First-principles data

[DFT (PBE)] orthorhombic FeSe2, +1.5% uniaxial strain along [001] (remark: doubtful; without LO-TO splitting): highest phonon wavenumber at q = 0 (without LO–TO splitting) = 302 cm⁻¹
[DFT-LDA] CoMnZr2Se2 (No. 160), -1% biaxial strain in the (0001) plane (remark: doubtful): N(E) within ~0.2 eV of EF = 0.069 states/eV per atom
[r2SCAN meta-GGA] Sn2Cs2Br3I3 (No. 65), -1% uniaxial strain along [100]: atomic volume = 44 Å³/atom
[DFT (PBE)] Mg3ZnSe4 (P-43m), on the lattice of ZnCd3Se4: B0 = 34 GPa
[DFT (PBEsol)] HfSiO4 (No. 187), +2% biaxial strain in the (10-10) plane, other dimensions held: total (electronic + ionic) dielectric constant = 4 [measured: unstrained HfSiO4 (amorphous): static permittivity 11]
[HSE06@PBE] SnZnN2 (No. 166), on the lattice of ZnGeN2: calculated Eg = 2.8 eV
[DFT (PBE)] Mg2GeCo3O6 (No. 156), on the lattice of Mg2CdCo3O6: N(E) within ~0.4 eV of EF = 0.671 states/eV per atom, degree of spin polarisation around EF = -90.14 %, highest spin moment of any atom = 2.590 Bohr magnetons
[DFT-LDA] GeBiSbTe4 (R3m): calculated Eg = 0.0 eV [measured: GeBiSbTe4 (trigonal, R-3m): band gap 0.2 eV]
[DFT (PBEsol)] GeBi2Te4, atomically thin sheet, -1% uniaxial strain along a shortest lattice vector (remark: doubtful): directional harmonic mean hole mass ⟨1/mh*⟩⁻¹ = 0.382 m_e
[DFT (PBEsol)] TaNb3N4 (Imm2), +2.4% biaxial strain in the (001) plane: N(E) within ~0.2 eV of EF = 0.193 states/eV per atom, energy difference ΔE with respect to the unstrained lattice = 24.76 meV atom⁻¹, direction-averaged in-plane stress σip (positive for tension) = 15.31 GPa
[DFT-LDA] Mo4SSe7 (No. 6): calculated Eg = 0.8 eV
[PET-OMAD-S (machine-learned potential)] Ta5TiC6 (No. 164): B0 = 293 GPa
[DFT (PBE)] Sn3MoS8 (No. 166), +2.4% biaxial strain in the (0001) plane: atomic volume = 25 Å³/atom
[r²SCAN+rVV10] Sn4NbSc (No. 97), +1.5% biaxial strain in the (110) plane: N(E) within ~0.2 eV of EF = 0.672 states/eV per atom
[PBE+D3(BJ)] Pb2RbCsBr6 (No. 123) (remark: doubtful: it includes the strain energy of another functional's geometry): formation energy = -1.5 eV per atom
[r2SCAN meta-GGA] ZnCdTe2 (No. 115), +2.4% biaxial strain in the (110) plane, other dimensions held: directional harmonic mean hole mass ⟨1/mh*⟩⁻¹ = 0.204 m_e, energy difference ΔE with respect to the unstrained lattice = 10.53 meV atom⁻¹, direction-averaged in-plane stress σip (positive for tension) = 2.099 GPa
[LDA+U] Mn2OS (P21/m), -2.4% biaxial strain in the (100) plane: net magnetization = 0.0 Bohr magnetons per atom
[rSCAN] In2YLaO6 (No. 156), at 9 GPa: calculated Eg (direct) = 2.416 eV
[r2SCAN meta-GGA] ReYSi (No. 129) (remark: doubtful: it includes the strain energy of another functional's geometry): formation energy = -0.5 eV per atom
[AM05] NiZrSi2 (No. 31): atomic volume = 14 Å³/atom
[rSCAN] Al2NiCo (No. 123), at 3 GPa: N(E) within ~0.2 eV of EF = 0.485 states/eV per atom, average Fermi velocity = 4.203 10⁵ m/s
[SevenNet-l3i5 (machine-learned potential)] Zr5S7Se3 (No. 156) (remark: doubtful: it includes the strain energy of another functional's geometry): formation energy = -1.4 eV per atom
[DFT (PBEsol)] Ni3RuSi8 (No. 65), -0.5% biaxial strain in the (001) plane: N(E) within ~0.4 eV of EF = 0.237 states/eV per atom, energy difference ΔE with respect to the unstrained lattice = 0.547 meV atom⁻¹, direction-averaged in-plane stress σip (positive for tension) = -1.371 GPa
[DFT-LDA] Si3GeSn2 (No. 44): B0 = 71 GPa